Calculated properties

At the transition-state theory on rev-vdW-DF2//r2SCAN+rVV10 level, the reaction Mo(NMe2)4 → Mo(NMe2)3* + NMe2* (Mo(NMe2)4 = tetrakis(dimethylamido)molybdenum) at a full inhibitor layer of acetic acid (bound by AcOH → C2H3O2* + ½ H2; 7.4 per nm²), less one molecule per cell, on clean W(110) (1.48 nm² cell, gas at 10 Pa) (remark: not checked against measurements; from a constrained structure, not a true saddle; the inhibitors move aside, over an unknown barrier; with estimated vibrations) shows a log10 of the rate constant from the adsorbed state in s⁻¹ at 250 °C of -33.3.